Computed values

Crystal  System  Method  Remark  Transition level above valence band of orthorhombic Hf0.5Zr0.5O2 (+2/+1) [eV]  Transition level above valence band of orthorhombic Hf0.5Zr0.5O2 (+1/0) [eV]
O vacancy near the interface of orthorhombic Hf0.5Zr0.5O2(100) on amorphous SiO2  0.7 Å from interface 1, on the orthorhombic Hf0.5Zr0.5O2 side  DFT-HSE06  one site in one model; this method missed its lab check  4.43  4.88